Crystal	Symmetry	Case	Method	Remark	Result
1T-HfS2	P-3m1, No. 164	W in an interstitial position (W_i), Δμ_i = 0 for all elements, relative to the elemental phases	rev-vdW-DF2 with HSE06 band edges	a lower state may be missing; not checked against measurements	midgap formation energy 0.86 eV; preferred defect charge q with the electron chemical potential at mid-gap 2 e
sellaite (F2Mg)	-	Li in an interstitial position (Li_i), Δμ_i = 0 for all elements, relative to the elemental phases	r2SCAN with HSE06 band edges	a lower state may be missing; not checked against measurements	midgap formation energy -1.99 eV; preferred defect charge q with the electron chemical potential at mid-gap 1 e
fluorite CaF2	-	N in an interstitial position (N_i), Δμ_i = 0 for all elements, relative to the elemental phases	rev-vdW-DF2 with HSE06 band edges	a lower state may be missing; not checked against measurements	midgap formation energy 6.82 eV; preferred defect charge q with the electron chemical potential at mid-gap 0.00 e
InSb	-	Te atom occupying a Sb lattice site (Te_Sb), Δμ_i = 0 for all elements, relative to the elemental phases	HSE	an unsure finite-size correction; not checked against measurements	midgap formation energy -0.51 eV; preferred defect charge q with the electron chemical potential at mid-gap 1 e; energy of formation for net charge +1 with the electron chemical potential at the VBM -0.69 eV